At the level of a mean-field microkinetic model on optB88-vdW//rev-vdW-DF2 (worse than guessing on published processes), thermal ALD of Ir on Ir(111) from Ir(acac)3, then AlH3(N(CH3)3) (doses: 10 Pa for 2 s then 100 Pa for 10 s, with 5 s purges, acac: acetylacetonate) (remark: this model missed its lab check; the model has no sink for the precursor's carbon, so any that stays limits growth; the cycles deposit an excess of the co-reactant's metal, with solid IrAl favoured; the co-reactant alone keeps depositing its own metal) shows a net number of Ir atoms deposited per unit area per cycle at 200 °C of 0.00 atoms/nm².